amorphous HfO2 with 6.7 OH per 100 Å² of surface, reaction C6H6O3P* + H* → C6H6 + HO3P* at a full inhibitor layer of phenylphosphonic acid (bound by PhPO3H2 + OH* → PC6H5O3* + H* + H2O; 3.3 per nm²), A = 1.19 nm² per cell by optB88-vdW//r2SCAN+rVV10 (remark: r2SCAN+rVV10 missed its lab check on layers' densities and losses; one patch of a glass that a learned potential made) -> activation barrier 2.25 eV
O-precovered W(110) (θ = 0.5 ML, threefold hollows, 2×1 structure), reaction Ru(EtCp)2 → Ru(EtCp)* + EtCp* (Ru(EtCp)2 = bis(ethylcyclopentadienyl)ruthenium), A = 1.13 nm² per cell by RPBE//r2SCAN+rVV10 (remark: not checked against measurements) -> reaction energy (from the separated reactants to the adsorbed products, with the surface annealed) 1.29 eV
bare TiN(100), reaction Co(CO)3(NO) → Co(CO)3* + NO* at a full inhibitor layer of butanethiol (bound by BuSH → C4H9S* + ½ H2; 5.6 per nm²), 1.78 nm² cell, gas at 10 Pa by transition-state theory on r2SCAN+rVV10 (remark: not checked against measurements; from a constrained structure, not a true saddle; its electronic state is in doubt; other bonds change too; the inhibitors move aside, over an unknown barrier; the product can fall back, so it assumes a further step that takes 1 s; the reference layer relaxed to a lower form; the top is only an upper limit; the top may be a constrained point on the way into the layer; with estimated vibrations) -> log10 of the net rate per site in s⁻¹, ignoring competing reactions (150 °C) -37.2, log10 of the net rate per site in s⁻¹, ignoring competing reactions (250 °C) -33.1, log10 of the net rate per site in s⁻¹, ignoring competing reactions (350 °C) -30.2
amorphous SiO2 with 4.1 OH per nm², reaction O-H* + Cu(dmap)2 → O-Cu(dmap)* + Hdmap (Cu(dmap)2 = bis(1-dimethylamino-2-propoxo)copper) at a full inhibitor layer of (dimethylamino)trimethylsilane (bound by SiMe3(NMe2) + H* → SiC3H9* + C2H7N; 2.8 per nm²), less one molecule per cell,, 1.45 nm² cell by HSE06-D3(BJ)//r2SCAN+rVV10 (remark: not checked against measurements; one patch of a glass that a learned potential made; the slab has a lower form) -> reaction energy (from the separated reactants to the separated products) 0.21 eV